Q: What does r²SCAN give for Y2GeWO8 (I-4m2)?
A: The theoretical density is 5.64 g/cm³, the energy above the convex hull of competing phases is 78 meV/atom and the cohesion energy is 6.46 eV/atom.

Task: estimate the r²SCAN result for LuRhO3 (R-3).
Answer: theoretical density 8.98 g/cm³, energy above the convex hull of competing phases 131 meV/atom and cohesion energy 5.94 eV/atom

Task: estimate the r²SCAN result for La6Nd4Ir23 (C2/m).
Answer: theoretical density 15.64 g/cm³, energy above the convex hull of competing phases 38 meV/atom and density of states at the Fermi level 0.58 per eV per atom

Task: estimate the r²SCAN result for La16O25 (P1).
Answer: theoretical density 5.88 g/cm³, energy above the convex hull of competing phases 20 meV/atom and cohesion energy 6.85 eV/atom

Task: estimate the r²SCAN result for Ba2Sc6Te9 (P-62m).
Answer: theoretical density 5.20 g/cm³, energy above the convex hull of competing phases 48 meV/atom, cohesion energy 4.40 eV/atom and density of states at the Fermi level 0.23 per eV per atom

Task: estimate the r²SCAN result for VPaO5 (Pba2).
Answer: theoretical density 6.30 g/cm³, energy above the convex hull of competing phases 10 meV/atom and cohesion energy 6.76 eV/atom

Q: What does r²SCAN give for TlIn2GaO5 (Pnma)?
A: The theoretical density is 7.52 g/cm³ and the cohesion energy is 4.35 eV/atom.

Q: What does GGA-PBEsol give for Ir3Si (I4/mcm)?
A: The theoretical density is 18.48 g/cm³, the energy above the convex hull of competing phases is -2 meV/atom and the density of states at the Fermi level is 0.58 per eV per atom.
When Ir3Si (I4/mcm) is measured, the density is 18.52 g/cm³ (SeTl type).

Q: What does r²SCAN give for corundum-type V2O3 (R-3c)?
A: The theoretical density is 5.02 g/cm³, the energy above the convex hull of competing phases is -38 meV/atom, the cohesion energy is 6.23 eV/atom and the density of states at the Fermi level is 0.44 per eV per atom.
In experiments on it, the density is 4.843 g/cm³ (295.2 K) and the cohesive energy is 6.2 eV per atom (heat of atomization of crystalline solid).

Q: What does r²SCAN+rVV10 give for In3LuSe6 (R3) (non-spin-polarized)?
A: The theoretical density is 6.36 g/cm³ and the cohesion energy is 3.84 eV/atom.

Task: estimate the r²SCAN result for Y6Ni16Ge7 (Fm-3m).
Answer: theoretical density 7.85 g/cm³, energy above the convex hull of competing phases 47 meV/atom, cohesion energy 4.90 eV/atom and density of states at the Fermi level 0.73 per eV per atom

Task: estimate the r²SCAN+rVV10 result for Pd15GdSbSe31 (P1).
Answer: theoretical density 6.74 g/cm³, energy above the convex hull of competing phases 60 meV/atom and cohesion energy 3.65 eV/atom

Q: What does r²SCAN give for HfSr2SiO6 (Fm-3m)?
A: The theoretical density is 6.85 g/cm³, the energy above the convex hull of competing phases is 80 meV/atom and the cohesion energy is 6.55 eV/atom.

Q: What does r²SCAN give for Zr14CsS12 (Cmmm)?
A: The theoretical density is 5.27 g/cm³, the energy above the convex hull of competing phases is 51 meV/atom, the cohesion energy is 5.89 eV/atom and the density of states at the Fermi level is 0.29 per eV per atom.

Task: estimate the r²SCAN result for HfBiLaO6 (P312).
Answer: theoretical density 7.58 g/cm³, energy above the convex hull of competing phases 73 meV/atom and cohesion energy 5.94 eV/atom

Task: estimate the r²SCAN result for Ba2Na2CsH5Br2 (I4/mmm).
Answer: theoretical density 3.82 g/cm³, energy above the convex hull of competing phases 30 meV/atom and cohesion energy 2.76 eV/atom